Q: What does HSE06//r²SCAN+rVV10 give for an individual germanium adatom on the surface of monolayer 1T-HfS$_{2}$ (remark: the same calculation in r2SCAN+rVV10 missed its lab check on barriers; the program warned about an electronic state; may depend on the cell and k-mesh)?
A: The lowest hopping diffusion barrier is 0.479 eV.

Q: What does r²SCAN give for a pair made of substitutional W on the Hf site and substitutional Si on the Hf site (W$_{\mathrm{Hf}}$–Si$_{\mathrm{Hf}}$) in baddeleyite-type hafnia (ground-state structure at each charge state q) (remark: the supercell may bias an open shell's anisotropy; not checked against measurements)?
A: The lowest principal elastic dipole moment at charge 0 (positive sign: defect expands the lattice) is -19.1 eV, the middle principal value of the elastic dipole tensor P$_{ij}$ at q = 0 (positive = expands the crystal) is -0.6 eV and the largest principal value of the elastic dipole tensor in charge state 0 (positive for lattice expansion) is 2.1 eV.

Task: estimate the optB88-vdW//rev-vdW-DF2 result for Ti(CH3)Cl3* + AlCl2* -> Ti(CH3)Cl2* + AlCl3* on Al-terminated Al3Ti (110) (remark: the same calculation in rev-vdW-DF2 missed its lab check).
Answer: E$_{TS}$ − E$_{IS}$, with the reactants adsorbed separately as the initial state 0.35 eV

Q: What does r²SCAN+rVV10 give for the band of the rock of CH3 bonded to C (mixed with the twist of CH2 bonded to C and two Rh; the 3rd highest in wavenumber of 3 such; one mode per cell) at the reacting site before the step Et* + H* → C2H6 (earlier: C2H6 dissociates at a bond to H) on clean (111) surface of rhodium (1.0 nm² supercell) (remark: such values missed their lab check in r2SCAN+rVV10)?
A: The band position (harmonic approximation) is 877 cm^-1 and the harmonic wavenumber with deuterium substituted for hydrogen is 632 cm^-1.

Q: What does r²SCAN+rVV10 give for the reaction SnH3* + H* → SnH2* + H2(g) (elimination from an adsorbed fragment; the group's H leaves with the other site's H) at the two atoms of one dimer (Si-SnH3 and Si-H) on otherwise hydrogen-covered, 2×1-reconstructed (001) surface of silicon (2.36 nm² surface cell) (remark: not checked against measurements)?
A: The energy barrier is 2.08 eV and the effective activation barrier E$_{eff}$ (maximum height of any state above any preceding state, desorption included) is 2.08 eV.

Q: What does r²SCAN on HSE06 geometries give for a substitutional Cd dopant (Cd$_{\mathrm{C}}$) in cubic diamond (carbon) (charge +1, spin 3/2, about Td symmetry, nucleus: C with 4 C at 1.52 to 1.55 Å, 2.27 Å from the atom with the most spin, mean of 12 alike) (remark: in a test radical the isotropic part was over 25% off the all-electron value)?
A: The isotropic ¹³C hyperfine coupling constant is 11.2 MHz and the axial component b of the carbon-13 hyperfine tensor (A∥ = a + 2b) is 1.85 MHz.

Q: What does HSE06 ΔSCF on r²SCAN geometries give for a pair made of substitutional Hf on the Al site and substitutional Ca on the Al site (Hf$_{\mathrm{Al}}$–Ca$_{\mathrm{Al}}$) in aluminum nitride (AlN) (charge 0, atom: Ca with 4 N at 2.19 to 2.23 Å, part of the defect) (remark: such values missed their lab check, which had only other elements)?
A: The Ca 2p core-level binding energy shift relative to substitutional Ca on the Al site in charge state -1 is 0.64 eV.

Task: estimate the r²SCAN result for an O atom (bonded to 1 Ga and 3 Zn; 3.20 Å from the defect) at an O vacancy (charge 0; the missing O was bonded to 3 In and 1 Zn; nearest metals Zn at 1.7 Å, In at 2.0 Å, In at 2.2 Å, In at 2.8 Å and Zn at 3.0 Å) in amorphous indium gallium zinc oxide with an atomic ratio of In:Ga:Zn = 5:1:3 (remark: such values missed their lab check; a learned potential made the glass; it may ionize in a larger cell).
Answer: ¹⁷O NMR quadrupolar coupling parameter C_Q -1.93 MHz and EFG tensor asymmetry 0.75

Task: estimate the ωB97X-D3(BJ) result for the reactant complex of the gas-phase ligand exchange Cu(dmap)2 + Al(CH3)3 → Cu(dmap)(CH3) + Al(dmap)(CH3)2 (doublet; dmap: 1-dimethylamino-2-propoxide).
Answer: Al–O distance (bond formed in the reaction) 1.87 angstrom and Al-O Mayer bond order (bond formed by the reaction) 0.51

Q: What does r²SCAN+rVV10 give for the band of the O-H stretch of weakly hydrogen-bonded OH bonded to Si (the lower in wavenumber of 2 such; one mode per cell) at the reacting site before the step O-HfCl3* + glycol → O-HfCl2(OCH2CH2OH)* + HCl (earlier: HfCl4 binds at O-H and loses Cl as HCl) on OH-terminated α-cristobalite SiO$_{2}$(101) with 4.9 single Si-OH groups per nm² (1.6 nm² supercell) (remark: such values missed their lab check in r2SCAN+rVV10; rough for a hydrogen-bonded group)?
A: The anharmonic vibrational frequency in the Morse approximation is 3509 cm^-1.

Q: What does transition-state theory on rev-vdW-DF2//r²SCAN+rVV10 give for the reaction Ge2H6(g) → Ge2H5* + H* (dissociative adsorption) at the two atoms of one dimer (bare Ge and bare Ge) on otherwise Cl-covered Ge(001)-2×1 (2.56 nm² cell) (remark: r2SCAN+rVV10 missed its lab check on barriers)?
A: The log10 r (r in s⁻¹ per free site), from the gas phase at 1 Torr and 300 °C is 2.4, the log10 r (r in s⁻¹ per free site), from the gas phase at 1 Torr and 400 °C is 2.3, the log10 r (r in s⁻¹ per free site), from the gas phase at 1 Torr and 500 °C is 2.3, the base-10 logarithm of the rate constant (s⁻¹) at 300 °C, with the adsorbed state as the initial state is 7.1, the base-10 logarithm of the rate constant (s⁻¹) at 400 °C, with the adsorbed state as the initial state is 7.9 and the base-10 logarithm of the rate constant (s⁻¹) at 500 °C, with the adsorbed state as the initial state is 8.5.

Q: What does r²SCAN+rVV10 give for ZnO in the flat-layer P6_3/mmc-type hexagonal structure (planarity imposed), with Li on 8.33% and B on 8.33% of cation sites (relaxed lattice parameters and positions (zero stress), one Zn$_{40}$Li$_{4}$B$_{4}$O$_{48}$ SQS, no configurational averaging) (remark: not checked against measurements)?
A: The cell length a is 3.345 angstrom and the unit-cell parameter c is 4.496 angstrom.